| Formula | Symmetry | System | Method | Adsorption energy of OH by BEEF-vdW [eV] | Adsorption energy of OOH by BEEF-vdW [eV] | Adsorption energy of OH less that of OOH by BEEF-vdW [eV] |
|---|---|---|---|---|---|---|
| Pt₉Te₇(0001) surface | R3m | slab: large | BEEF-vdW, on RPBE's structures | 0.63 | 3.55 | -2.93 |
| triclinic RhBi₂(100) surface | - | - | BEEF-vdW, on RPBE's structures | 0.63 | 3.72 | -3.09 |